DFT results

gas-phase reaction Ru(acac)3 + NH3 → Ru(NH2)(acac)2 + Hacac, acac: acetylacetonato by r²SCAN-D4//PBE0-D3(BJ) (remark: not checked against measurements; the saddle lies below the separated products; a lower saddle may have been missed; the barrier from the reactants' complex may be much higher) => one-step barrier height in enthalpy at 298 K with respect to the free reactants 109.0 kJ mol⁻¹
the gas-phase reaction MgEt2 + H2O → MgEt(OH) + C2H6 by ωB97M-V//PBE0-D3(BJ) (remark: not checked against measurements; the reactants first form a complex; the barrier from the reactants' complex may be much higher) => one-step barrier height in enthalpy at 298 K with respect to the free reactants -36.0 kJ mol⁻¹, activation Gibbs energy ΔG‡ at 298 K and 1 bar for a single step, with separated reactants as the zero of energy 6 kJ mol⁻¹, activation Gibbs energy ΔG‡ at 500 K and 1 bar for a single step, with separated reactants as the zero of energy 36 kJ mol⁻¹, activation Gibbs energy ΔG‡ at 700 K and 1 bar for a single step, with separated reactants as the zero of energy 66 kJ mol⁻¹
gas-phase oxidative addition of H2O to PtCl2(CO) to form PtH(OH)Cl2(CO) by ωB97M-V//ωB97X-D3(BJ) (remark: this method missed its lab check on activation energies) => singlet TS enthalpy relative to isolated reactants (T = 298 K) 86.5 kJ mol⁻¹
homogeneous gas-phase silylation step Nb(CH3O)5 + SiH4 → Nb(CH3O)4(SiH3) + CH3OH by ωB97M-V//ωB97X-D3(BJ) (remark: not checked against measurements) => singlet TS enthalpy relative to isolated reactants (T = 298 K) 130.8 kJ mol⁻¹
gas-phase reaction Al(N(CH3)2)2(EtCp) → Al(cyclo[C(CH2CH2)CHCHCHCH])(N(CH3)2) + HN(CH3)2 by PBE0-D3(BJ) (remark: the same calculation in ωB97M-V missed its lab check on main-group barriers; a bond opens before this saddle, over an unknown barrier) => transition-state enthalpy relative to reactants at 298 K, one step 143.5 kJ mol⁻¹, S(TS) − S(reactants) at 298 K and 1 bar, single step -7 J/(mol K)
gas-phase oxidative addition of Si2H6 to [Rh(acac)(cod)] to give [Rh(SiH3)2(acac)(cod)], acac: acetylacetonate, cod: 1,5-cyclooctadiene by r²SCAN-D4//ωB97X-D3(BJ) (remark: the same calculation in ωB97M-V missed its lab check on activation energies) => singlet TS enthalpy relative to isolated reactants (T = 298 K) 42.1 kJ mol⁻¹
gas-phase insertion Si(CH3)3(N(CH3)2) + SiF2 → CH3N(CH3)Si(CH3)2SiF2CH3 by PBE0-D3(BJ)//ωB97X-D3(BJ) (remark: the same calculation in ωB97M-V missed its lab check on activation energies) => singlet TS enthalpy relative to isolated reactants (T = 298 K) 91.8 kJ mol⁻¹
gas-phase reaction CoCp(CO)2 + C6H5OH → Co(OC6H5)(CO)2 + CpH, second reactant: a molecular model of a phenolic hydroxyl; surface modeled: an oxidised carbon mask, or a resist by PBE0-D3(BJ)//ωB97X-D3(BJ) (remark: not checked against measurements; part of the path wasn't followed, so the barrier may be higher) => singlet TS enthalpy relative to isolated reactants (T = 298 K) 130.2 kJ mol⁻¹